According to PBE, N substituting for O (site 3 of 6) in MgZn2O3 (P3m1) (5.56% N) has a unit-cell edge length a of 3.295 angstrom, a c of 15.82 angstrom, a mean dopant-site bond length (CN = 4) of 2.022 angstrom and a per-atom volume change ΔV/V0 of 0.580 %.
At the PBE level, ScVB4 (#47) shows a unit-cell edge length a of 3.051 angstrom, a unit-cell parameter b of 3.277 angstrom and a c of 5.294 angstrom.